| Formula | System | Functional | Remark | Quadrupole coupling C_Q of ⁶⁷Zn [MHz] |
|---|---|---|---|---|
| melt-quenched amorphous InGaZnO4 (quench rate 270 K/ps) | Zn atom (bonded to 5 O; 2.50 Å from the defect) at interstitial H (charge -1; as H on metal; nearest metals In at 1.8 Å, Zn at 2.0 Å, Zn at 2.5 Å, Ga at 3.2 Å and Zn at 3.2 Å) | HSE06 on r2SCAN geometries | such values missed their lab check; a learned potential made the glass; usually not the lowest form at this charge; includes a lasting rearrangement of the glass | 23.2 |